Calculated properties

r2SCAN run on Ni-Sn-In compound Ni3Sn2In2 [C2/m] finished: mean distance from the In site to its 5 nearest neighbours = 2.678 Å
PBEsol run on zinc indium aluminum oxide Zn2InAl3O8 [Cm] finished: mean distance from the In site to its 5 nearest neighbours = 2.073 Å
PBEsol run on BiInScLaO6 [Pm] finished: mean distance from the In site to its 5 nearest neighbours = 2.123 Å
PBE run on monoclinic indium germanate finished: mean distance from the In site to its 5 nearest neighbours = 2.194 Å